First-principles data

* MgSnSTe (P4/mmm), at 1.5 GPa: PBE (remark: doubtful) density of states within about 0.2 eV of the Fermi level 0.100 states/eV per atom
* NaMgP (P63mc), +2.25% biaxial strain in the (0001) plane: LDA (remark: without LO-TO splitting) highest zone-center phonon frequency 341 cm-1
* RuPdNiSi6 (P3m1): LDA formation energy -0.37 eV/atom
* PtGa4 (Fmmm): r2SCAN volume 18.3 Å³/atom